DFT results

formula	space group	system	functional	remark	result
monoclinic HfO2(010) between TiN(001) electrodes with 3.7 more O per nm²	-	Hf atom (bonded to 6 O at 1.99 to 2.21 Å; bonded to the added O; 3.1 Å into the monoclinic HfO2(010) from the electrode's outer plane) at interstitial O (1.7 Å into the monoclinic HfO2(010) from the electrode's outer plane) in a stack	PBEsol ΔSCF on r2SCAN geometries	atoms' shifts narrowly missed their lab check; one small model of the interface; includes a wider rearrangement of the stack; the frozen core made Hf's shifts 21% too large in test molecules	XPS binding-energy shift of Hf 4f from the same atom's defect-free value -0.46 eV; Hf 4f binding-energy shift excluding final-state screening, vs. the same atom with no defect -0.44 eV; contribution of final-state screening to the hafnium 4f XPS shift compared with the same atom without the defect -0.02 eV
a-HfO2 on a-InGa3Zn2O8	-	Hf atom (bonded to 6 O at 2.01 to 2.50 Å; 5.6 Å into the amorphous HfO2 from the interface) in a stack	PBEsol ΔSCF on HSE06 geometries	atoms' shifts narrowly missed their lab check; one small model of the interface; the frozen core made Hf's shifts 21% too large in test molecules	core-level shift (CLS) of Hf 4f from its mean binding energy at interior sites of the amorphous HfO2 -0.07 eV; initial-state ΔBE(Hf 4f) vs. mean line in the a-HfO2 interior -0.11 eV; ΔBE(Hf 4f) from final-state screening (vs. a-HfO2 interior average) 0.04 eV
a-HfO2 on a-In2O3	-	Hf atom (bonded to 6 O at 2.02 to 2.43 Å and 1 F at 2.09 Å; bonded to the added F; 0.7 Å into the amorphous HfO2 from the interface) at an O vacancy with added 2 F (charge 0; 0.8 Å into the amorphous In2O3 from the interface) in a stack	HSE06 ΔSCF	atoms' shifts narrowly missed their lab check; one small model of the interface; the frozen core made Hf's shifts 21% too large in test molecules	XPS binding-energy shift of Hf 4f from the same atom's defect-free value 0.28 eV
alpha-quartz SiO2	P3221	Hf on Si's site next to interstitial F, charge -1, atom: Hf with 4 O at 1.95 to 2.00 Å and 1 F at 2.00 Å, part of the defect	r2SCAN ΔSCF	such values missed their lab check, which had only other elements; the frozen core may make Hf's shifts 10 to 20% too large	Hf 4f core-level shift with respect to Hf_Si in the 0 charge state -1.37 eV; initial-state contribution to the Hf 4f core-level shift relative to substitutional Hf on the Si site in charge state 0 -1.36 eV; final-state screening term in ΔEB(Hf 4f) relative to Hf_Si(q = 0) -0.01 eV
monoclinic HfO2	P2_1/c, no. 14	Br replacing O, charge +1, on the O site with 3 Hf at 2.04 to 2.14 Å, atom: Hf with 6 O at 2.03 to 2.23 Å and 1 Br at 2.69 Å, 2.7 Å from the defect	HSE06 ΔSCF on r2SCAN geometries	such values missed their lab check, which had only other elements; the frozen core may make Hf's shifts 10 to 20% too large	EB(Hf 4f) − EB(Hf 4f, perfect crystal) 0.41 eV
HfZrO4	Pc	F on O's site next to N on O's site, polar orthorhombic phase, Hf and Zr in alternate (001) planes, charge 0, on the O site with 2 Zr at 2.04 to 2.16 Å and 1 Hf at 2.13 Å and the O site with 2 Hf at 2.12 to 2.24 Å and 2 Zr at 2.15 to 2.26 Å, atom: Hf with 5 O at 2.07 to 2.18 Å, 1 N at 2.17 Å and 1 F at 2.26 Å, 2.2 Å from the defect	PBEsol ΔSCF on r2SCAN geometries	such values missed their lab check, which had only other elements; the frozen core may make Hf's shifts 10 to 20% too large	EB(Hf 4f) − EB(Hf 4f, perfect crystal) -0.15 eV
α-Al2O3	-	H at an interstitial site neighboring Hf replacing Al, charge 0, atom: Hf with 1 H at 1.73 Å and 6 O at 2.01 to 2.18 Å, part of the defect	r2SCAN ΔSCF	such values missed their lab check, which had only other elements; the frozen core may make Hf's shifts 10 to 20% too large	Hf 4f core-level shift with respect to Hf_Al in the +1 charge state -1.58 eV; initial-state contribution to the Hf 4f core-level shift relative to substitutional Hf on the Al site in charge state +1 -1.40 eV; final-state screening term in ΔEB(Hf 4f) relative to Hf_Al(q = +1) -0.18 eV
non-crystalline HfO2 on top of a single MoS2 monolayer	-	Hf atom (bonded to 6 O at 1.96 to 2.34 Å; 2.2 Å into the amorphous HfO2 from the interface) in a stack	PBEsol ΔSCF on HSE06+D3(BJ) geometries	atoms' shifts narrowly missed their lab check; one small model of the interface; the frozen core made Hf's shifts 21% too large in test molecules	core-level shift (CLS) of Hf 4f from its mean binding energy at interior sites of the amorphous HfO2 -0.20 eV; initial-state ΔBE(Hf 4f) vs. mean line in the a-HfO2 interior -0.17 eV; ΔBE(Hf 4f) from final-state screening (vs. a-HfO2 interior average) -0.03 eV
HfO2 on Si(001)	-	Hf atom (bonded to 5 O at 2.04 to 2.21 Å and 1 Si at 2.93 Å; 1.9 Å from the defect's centre; 2.5 Å into the amorphous HfO2 from the interface) at an O vacancy (charge 0; 0.9 Å into the amorphous HfO2 from the interface) in a stack	HSE06 ΔSCF	atoms' shifts narrowly missed their lab check; one small model of the interface; the frozen core made Hf's shifts 21% too large in test molecules	XPS binding-energy shift of Hf 4f from the same atom's defect-free value -0.20 eV
HfSiO4	I4_1/amd, no. 141	La replacing Hf, charge -1, atom: Hf with 8 O at 2.10 to 2.38 Å, 3.6 Å from the defect	PBEsol ΔSCF on r2SCAN geometries	such values missed their lab check, which had only other elements; the frozen core may make Hf's shifts 10 to 20% too large	EB(Hf 4f) − EB(Hf 4f, perfect crystal) -0.30 eV
o-Hf0.5Zr0.5O2(100) on a-SiO2	-	Hf atom (bonded to 6 O at 1.97 to 2.30 Å; 2.1 Å from the defect's centre; 4.0 Å into the orthorhombic Hf0.5Zr0.5O2 from the interface) at an O vacancy (charge 0; 5.7 Å into the orthorhombic Hf0.5Zr0.5O2 from the interface) in a stack	PBEsol ΔSCF on HSE06 geometries	atoms' shifts narrowly missed their lab check; one small model of the interface; the alloy is an ordered stand-in; the frozen core made Hf's shifts 21% too large in test molecules	XPS binding-energy shift of Hf 4f from the same atom's defect-free value -0.48 eV; Hf 4f binding-energy shift excluding final-state screening, vs. the same atom with no defect -0.16 eV; contribution of final-state screening to the hafnium 4f XPS shift compared with the same atom without the defect -0.32 eV
TaN(001)/amorphous HfO2/TaN(001) with an excess of 4.8 O atoms nm⁻²	-	Hf atom (bonded to 7 O at 2.02 to 2.49 Å; 2.4 Å from the defect's centre; 3.0 Å into the amorphous HfO2 from the electrode's outer plane) at an O vacancy (2.0 Å into the amorphous HfO2 from the electrode's outer plane) in a stack	LAK ΔSCF on r2SCAN geometries	atoms' shifts narrowly missed their lab check; one small model of the interface; the stack has a lower, rebuilt form; includes a wider rearrangement of the stack; atoms move off their sites; a lower structure may be missing; without the defect, a final state screened by an electron from the metal, up to 1 eV under the poorly screened one; a final state screened by an electron from the metal, up to 1 eV under the poorly screened one; the frozen core made Hf's shifts 21% too large in test molecules	XPS binding-energy shift of Hf 4f from the same atom's defect-free value 0.07 eV